{"formula": "La2CBr2", "sg": "P-3m1, No. 164", "case": "compare: mixture", "xc": "RPBE", "band gap in RPBE [eV]": 0.54}